r2SCAN meta-GGA gives an In atom (bonded to 6 O; 3.80 Å from the defect) at an O vacancy holding two H (charge +2; as one H on metal and a hydroxyl; the missing O was bonded to 4 In; nearest metals In at 1.9 Å, In at 2.0 Å, In at 2.4 Å, In at 2.6 Å and In at 3.3 Å) in amorphous oxide of In and Zn in the atomic ratio 2:1 (remark: not checked against measurements; a learned potential made the glass; includes a lasting rearrangement of the glass; without the cell's charged background, about 0.2 eV higher per unit of positive charge; with the core hole its sign may differ) an initial-state In 1s binding-energy shift (relative to its element's mean in the defect-free film) of 0.03 eV and an initial-state In 1s binding-energy shift (relative to the same atom without the defect) of 0.01 eV.

r2SCAN meta-GGA predicts that an In atom (with a share of the trapped electrons; neighbours O at 2.18, 2.18, 2.20, 2.20 and 2.47 Å; nearest metal In at 2.89 Å; 1.91 Å from the defect) at an O vacancy (charge 0; the missing O was bonded to 2 In and 2 Zn; nearest metals In at 1.6 Å, In at 1.9 Å, Zn at 2.3 Å, Zn at 2.7 Å and Zn at 2.9 Å) in amorphous In-Ga-Zn oxide (In:Ga:Zn = 5:1:6) (remark: not checked against measurements; a learned potential made the glass; with the core hole its sign may differ) has an initial-state In 1s binding-energy shift (relative to its element's mean in the defect-free film) of 0.38 eV and an initial-state In 1s binding-energy shift (relative to the same atom without the defect) of 0.21 eV.

r2SCAN meta-GGA predicts that an In atom (bonded to 5 O; 3.81 Å from the defect) at interstitial H (charge -1; as a hydroxyl; nearest metals Ga at 2.3 Å, Ga at 2.3 Å, Zn at 2.8 Å, Zn at 3.0 Å and In at 3.0 Å) in amorphous In-Ga-Zn oxide (In:Ga:Zn = 1:2:1) (remark: not checked against measurements; a learned potential made the glass; metals trap two of the electrons, and in HSE06 such forms are almost never as stable as charge +1; includes a lasting rearrangement of the glass; without the cell's charged background, about 0.2 eV higher per unit of positive charge; with the core hole its sign may differ) has an initial-state In 1s binding-energy shift (relative to its element's mean in the defect-free film) of -0.06 eV and an initial-state In 1s binding-energy shift (relative to the same atom without the defect) of -0.29 eV.

r2SCAN meta-GGA gives an In atom (bonded to 6 O; 3.59 Å from the defect) at interstitial H (charge -1; as a hydroxyl; nearest metals Ga at 2.5 Å, In at 2.7 Å, In at 2.8 Å, In at 3.2 Å and Ga at 3.2 Å) in a-InGaZnO (In:Ga:Zn = 1:4:1) (remark: not checked against measurements; a learned potential made the glass; metals trap two of the electrons, and in HSE06 such forms are almost never as stable as charge +1; without the cell's charged background, about 0.2 eV higher per unit of positive charge; with the core hole its sign may differ) an initial-state In 1s binding-energy shift (relative to its element's mean in the defect-free film) of -0.13 eV and an initial-state In 1s binding-energy shift (relative to the same atom without the defect) of -0.03 eV.

r2SCAN meta-GGA gives an In atom (bonded to 5 O; to 6 O without the defect; 2.84 Å from the defect) at an O vacancy holding one H (charge -1; as H on metal; the missing O was bonded to 2 In and 2 Zn; nearest metals Zn at 1.7 Å, Zn at 1.9 Å, In at 2.4 Å, Zn at 2.5 Å and Ga at 3.2 Å) in a-InGaZnO (In:Ga:Zn = 3:1:1) (remark: not checked against measurements; a learned potential made the glass; it may ionize in a larger cell; metals trap two of the electrons, and in HSE06 such forms are almost never as stable as charge +1; includes a lasting rearrangement of the glass; without the cell's charged background, about 0.2 eV higher per unit of positive charge; with the core hole its sign may differ) an initial-state In 1s binding-energy shift (relative to its element's mean in the defect-free film) of 0.27 eV and an initial-state In 1s binding-energy shift (relative to the same atom without the defect) of 0.43 eV.

r2SCAN meta-GGA gives an In atom (bonded to 6 O; to 5 O without the defect; 2.87 Å from the defect) at interstitial H (charge -1; as a hydroxyl; nearest metals Zn at 2.5 Å, Zn at 2.7 Å, In at 2.8 Å, In at 2.8 Å and In at 2.9 Å) in amorphous oxide of In and Zn in the atomic ratio 5:1 (remark: not checked against measurements; a learned potential made the glass; it may ionize in a larger cell; metals trap two of the electrons, and in HSE06 such forms are almost never as stable as charge +1; without the cell's charged background, about 0.2 eV higher per unit of positive charge; with the core hole its sign may differ) an initial-state In 1s binding-energy shift (relative to its element's mean in the defect-free film) of 0.45 eV and an initial-state In 1s binding-energy shift (relative to the same atom without the defect) of -0.10 eV.

r2SCAN meta-GGA predicts that an In atom (bonded to 4 O; to 5 O without the defect; 2.49 Å from the defect) at an O vacancy (charge 0; the missing O was bonded to 3 In; nearest metals In at 1.9 Å, In at 2.0 Å, In at 2.3 Å, In at 2.5 Å and In at 3.4 Å) in amorphous In2O3 (remark: not checked against measurements; a learned potential made the glass; it may ionize in a larger cell; includes a lasting rearrangement of the glass; with the core hole its sign may differ) has an initial-state In 1s binding-energy shift (relative to its element's mean in the defect-free film) of 0.17 eV and an initial-state In 1s binding-energy shift (relative to the same atom without the defect) of 0.38 eV.

r2SCAN meta-GGA predicts that an In atom (bonded to 5 O; 3.43 Å from the defect) at an O vacancy with one H 4.2 Å away (charge -1; as H on metal; the missing O was bonded to 2 In and 1 Zn; the metals nearest to the vacant site are In at 1.6 Å, In at 1.8 Å, Zn at 2.2 Å, Zn at 2.6 Å and In at 3.4 Å) in low-density a-InGaZnO<sub>4</sub> (ρ = 5.24 g/cm³) (remark: not checked against measurements; a learned potential made the glass; metals trap two of the electrons, and in HSE06 such forms are almost never as stable as charge +1; without the cell's charged background, about 0.2 eV higher per unit of positive charge; with the core hole its sign may differ) has an initial-state In 1s binding-energy shift (relative to its element's mean in the defect-free film) of 0.01 eV and an initial-state In 1s binding-energy shift (relative to the same atom without the defect) of 0.01 eV.

r2SCAN meta-GGA gives an In atom (bonded to 5 O; to 6 O without the defect; 3.99 Å from the defect) at an O vacancy holding one H (charge +1; as H on metal; the missing O was bonded to 4 Zn; nearest metals Zn at 1.9 Å, Zn at 1.9 Å, Zn at 2.1 Å, Zn at 2.6 Å and Zn at 3.2 Å) in amorphous oxide of In and Zn in the atomic ratio 1:5 (remark: not checked against measurements; a learned potential made the glass; without the cell's charged background, about 0.2 eV higher per unit of positive charge; with the core hole its sign may differ) an initial-state In 1s binding-energy shift (relative to its element's mean in the defect-free film) of 0.31 eV and an initial-state In 1s binding-energy shift (relative to the same atom without the defect) of 0.08 eV.

r2SCAN meta-GGA gives an In atom (bonded to 6 O; 3.57 Å from the defect) at interstitial H (charge -1; as H on metal; nearest metals Ga at 1.6 Å, In at 1.9 Å, Ga at 2.9 Å, Ga at 3.3 Å and In at 3.6 Å) in amorphous oxide of In and Ga in the atomic ratio 1:2 (remark: not checked against measurements; a learned potential made the glass; usually not the lowest form at this charge; without the cell's charged background, about 0.2 eV higher per unit of positive charge; with the core hole its sign may differ) an initial-state In 1s binding-energy shift (relative to its element's mean in the defect-free film) of -0.48 eV and an initial-state In 1s binding-energy shift (relative to the same atom without the defect) of -0.09 eV.

r2SCAN meta-GGA predicts that an In atom (bonded to 5 O and 1 H; to 6 O without the defect; 1.94 Å from the defect) at interstitial H (charge -1; as H on metal; nearest metals In at 1.9 Å, In at 1.9 Å, In at 2.4 Å, In at 3.1 Å and In at 3.2 Å) in amorphous oxide of In and Ga in the atomic ratio 3:1 (remark: not checked against measurements; a learned potential made the glass; usually not the lowest form at this charge; without the cell's charged background, about 0.2 eV higher per unit of positive charge; with the core hole its sign may differ) has an initial-state In 1s binding-energy shift (relative to its element's mean in the defect-free film) of -0.46 eV and an initial-state In 1s binding-energy shift (relative to the same atom without the defect) of -0.17 eV.

r2SCAN meta-GGA gives an In atom (bonded to 5 O; 2.68 Å from the defect) at interstitial H (charge -1; as a hydroxyl; nearest metals Zn at 2.4 Å, Ga at 2.6 Å, In at 2.7 Å, In at 2.8 Å and Ga at 3.0 Å) in amorphous In-Ga-Zn oxide (In:Ga:Zn = 2:3:1) (remark: not checked against measurements; a learned potential made the glass; it may ionize in a larger cell; metals trap two of the electrons, and in HSE06 such forms are almost never as stable as charge +1; without the cell's charged background, about 0.2 eV higher per unit of positive charge; with the core hole its sign may differ) an initial-state In 1s binding-energy shift (relative to its element's mean in the defect-free film) of -0.28 eV and an initial-state In 1s binding-energy shift (relative to the same atom without the defect) of 0.02 eV.